Simulation summary

According to vdW-DF-cx, MoPt2-type VNi2 has a ΔHf of -0.28 eV atom⁻¹. According to DFT-PBEsol, Nb2AuB2 [#65] has a ΔHf of -0.61 eV atom⁻¹. At the AM05 level, Pt2Si [I4/mmm] shows a ΔHf of -0.77 eV atom⁻¹. Experiment gives it a formation enthalpy of -213 kJ/mol (298 K). At the PET-OMAD-S (machine-learned potential) level, Be3ZnSeTe3 [#160] shows a ΔHf of -0.41 eV atom⁻¹. According to SCAN, SSe2 [#92] (remark: doubtful: it includes the strain energy of another functional's geometry) has a ΔHf of 0.29 eV atom⁻¹. At the DFT-PBEsol level, RuCu3 [#139] shows a ΔHf of 0.30 eV atom⁻¹. At the PET-OMat-S (machine-learned potential) level, CrNiSe2 [#162] (remark: not the ground state) shows a ΔHf of -0.30 eV atom⁻¹. At the optB88-vdW level, Ba2SnF6 [Immm] (remark: doubtful: it includes the strain energy of another functional's geometry) shows a ΔHf of -3.55 eV atom⁻¹. According to mBEEF, CsLiZnS2 [#15] has a ΔHf of -1.24 eV atom⁻¹. At the DFT (LDA) level, Nb2AuC [#166] shows a ΔHf of -0.49 eV atom⁻¹. According to PET-MAD-S 1.6 (machine-learned potential), Ru2B [Pnnm] has a ΔHf of 0.01 eV atom⁻¹. At the r²SCAN-L level, NbWSiC3 [#156] shows a ΔHf of 0.17 eV atom⁻¹.